Computed values

Q: What does optB88-vdW give for Nb<sub>2</sub>Te<sub>3</sub>(100) surface (space group No. 12) (12.4 Å thick layer)?
A: The work function is 4.67 eV.

Task: estimate the optB88-vdW result for Cu<sub>2</sub>RuHf<sub>3</sub>(110) surface (space group No. 123) (9.1 Å thick layer).
Answer: work function 3.86 eV

Q: What does SCAN+rVV10 give for VMgN<sub>2</sub>(11-20) surface (space group No. 166) (7.2 Å thick layer)?
A: The work function is 3.79 eV.

Q: What does vdW-DF-cx give for MnRbSe<sub>2</sub>(100) surface (space group No. 119) (3.9 Å thick layer)?
A: The work function is 4.33 eV.

Task: estimate the r2SCAN+SOC result for ordered ScPtGa<sub>1.5</sub>Al<sub>0.5</sub>(010) surface (space group No. 8) (8.4 Å thick layer).
Answer: work function 4.44 eV

Q: What does mTASK give for CuNi<sub>2</sub>Co(100) surface (space group No. 139) (7.0 Å thick layer)?
A: The work function is 4.18 eV.

Q: What does DFT (PBEsol) give for MoNbSi(10-10) surface (space group No. 189) (11.9 Å thick layer)?
A: The work function is 4.41 eV.

Q: What does vdW-DF3-opt1 give for Pd<sub>2</sub>Mo(100) surface (space group No. 63) (12.3 Å thick layer)?
A: The work function is 5.29 eV.

Q: What does BEEF-vdW give for ordered Hf<sub>0.8</sub>Ti<sub>0.2</sub>Zn(101) surface (space group No. 123) (6.3 Å thick layer)?
A: The work function is 4.31 eV.

Task: estimate the DFT (PBEsol) result for the (110) surface of Zr3Nb2N5 (space group C2/m) (12.0 Å film).
Answer: work function 3.51 eV

Q: What does GAM give for the (101) surface of Ag2Cu3 (space group P4/nmm) (11.3 Å film)?
A: The work function is 4.10 eV.

Task: estimate the hybrid DFT (HSE06) result for Al<sub>2</sub>NiY(100) surface (space group No. 65) (8.3 Å thick layer).
Answer: work function 4.13 eV

Task: estimate the BEEF-vdW result for Sn<sub>2</sub>AgRh<sub>2</sub>(100) surface (space group No. 127) (11.3 Å thick layer).
Answer: work function 4.67 eV

Task: estimate the DFT (PBEsol) result for ordered MnCoSi<sub>0.5</sub>Ge<sub>0.5</sub>(11-20) surface (space group No. 187) (4.0 Å thick layer).
Answer: work function 4.70 eV

Q: What does DFT (PBEsol) give for the (101) surface of Hf3Si2 (space group P4/mbm) (4.8 Å film)?
A: The work function is 3.83 eV.

Q: What does DFT (LDA) give for the (10-10) surface of CaIr2RhAl4 (space group R-3m) (4.9 Å film)?
A: The work function is 3.57 eV.

Q: What does hybrid DFT (HSE06) give for TbPo(110) surface (space group No. 225) (9.0 Å thick layer) (remark: doubtful)?
A: The work function is 3.23 eV.

Q: What does DFT (r2SCAN) give for the (11-20) surface of B3P2As (space group P3m1) (4.9 Å film) (remark: doubtful)?
A: The work function is 5.84 eV.

Q: What does DFT (LDA) give for SnNbHf(001) surface (space group No. 139) (15.2 Å thick layer)?
A: The work function is 4.36 eV.

Q: What does DFT (PBEsol) give for Pt<sub>4</sub>Rh<sub>5</sub>Fe(101) surface (space group No. 123) (10.7 Å thick layer) (remark: not the ground state)?
A: The work function is 4.98 eV.

Task: estimate the DFT (r2SCAN) result for AlRh<sub>4</sub>(110) surface (space group No. 87) (16.9 Å thick layer).
Answer: work function 4.72 eV

Q: What does DFT (r2SCAN) give for Co<sub>2</sub>ZrY<sub>2</sub>(100) surface (space group No. 71) (5.6 Å thick layer)?
A: The work function is 3.31 eV.

Task: estimate the hybrid DFT (HSE06) result for SnCu<sub>2</sub>P<sub>2</sub>(11-20) surface (space group No. 164) (3.8 Å thick layer).
Answer: work function 4.41 eV

Q: What does WC give for HfSc<sub>2</sub>B<sub>6</sub>(10-10) surface (space group No. 191) (18.8 Å thick layer)?
A: The work function is 3.44 eV.

Q: What does DFT (r2SCAN) give for AlMo<sub>2</sub>Ti<sub>3</sub>(101) surface (space group No. 123) (12.1 Å thick layer)?
A: The work function is 3.47 eV.

Q: What does DFT (PBEsol) give for Pt<sub>2</sub>B(10-11) surface (space group No. 194) (7.3 Å thick layer)?
A: The work function is 5.37 eV.

Q: What does TASK give for Sn<sub>2</sub>Ti<sub>2</sub>Sc<sub>2</sub>N(001) surface (space group No. 139) (14.7 Å thick layer)?
A: The work function is 2.96 eV.

Task: estimate the HISS+SOC result for the (110) surface of HgSnBi2 (space group Fm-3m) (8.1 Å film).
Answer: work function 4.16 eV

Task: estimate the DFT (PBEsol) result for PdScY(10-10) surface (space group No. 189) (12.2 Å thick layer).
Answer: work function 2.90 eV

Q: What does r2SCAN+rVV10 give for Cu<sub>4</sub>Mn<sub>3</sub>Ge<sub>2</sub>(10-10) surface (space group No. 189) (17.9 Å thick layer)?
A: The work function is 4.41 eV.

Task: estimate the DFT (LDA) result for a (100) film of Fe2Pt2Ni5 (about 12 Å thick (on the ordered crystal's own axes), with Mn for the outermost Ni).
Answer: work function 5.10 eV

Q: What does DFT (r2SCAN) give for AuRu<sub>2</sub>Sc<sub>3</sub>(101) surface (space group No. 123) (12.3 Å thick layer)?
A: The work function is 3.32 eV.